Calculated properties

Rh thermal ALD on Rh(111) with Rh(acac)(COD) as the precursor and CH3CH(CH3)OH as the co-reactant, doses: 10 Pa for 2 s then 100 Pa for 10 s, with 5 s purges, acac: acetylacetonate, cod: 1,5-cyclooctadiene
functional: a mean-field microkinetic model on RPBE//rev-vdW-DF2 (worse than guessing on published processes)
remark: this model missed its lab check; the model has no sink for the precursor's carbon, so any that stays limits growth; no growth of Rh; that may be false, as this functional puts deposition too far uphill
net Rh growth per cycle (100 °C): 0.00 atoms/nm²
net Rh growth per cycle (200 °C): 0.00 atoms/nm²
net Rh growth per cycle (300 °C): 0.00 atoms/nm²
net Rh growth per cycle (400 °C): 0.00 atoms/nm²

thermal ALD of RhSi on Si-terminated MnP-type RhSi(011) (b < a < c) using [RhCl(CO)2]2 followed by SiH3N(CH3)2, doses: 10 Pa for 2 s then 100 Pa for 10 s, with 5 s purges
functional: a mean-field microkinetic model on rev-vdW-DF2 (worse than guessing on published processes)
remark: this model missed its lab check; growth from the precursor alone may be false; the model has no sink for the precursor's carbon, so any that stays limits growth; some by-products' volatility is assumed; saturation is unsure, as dense layers rebuild the surface; unlimited, CVD-like growth from an endless supply of gas, with solid C favoured; the amount may depend on the film's assumed reach
net Rh growth per cycle (400 °C): 38 atoms/nm²
net Si growth per cycle (400 °C): 51 atoms/nm²